First-principles data

PET-OMat-S (machine-learned potential) predicts that Ta₄Rh₄As₃P (Pm, no. 6) has a ΔE_f of -0.56 eV/atom. PBEsol gives MgGe₂O₅ (Cmcm, no. 63) a m_e* of 0.30 m_e. r²SCAN gives AlB2P2Sb (P3m1) a ΔE_f of -0.07 eV/atom. HSE06 predicts that Cs₂PbTe₂ (cesium lead telluride) (Ibam, no. 72) (ε_biax = -1.2% in the (001) plane) (remark: doubtful) has a directionally averaged hole effective mass (harmonic mean) of 0.997 m_e.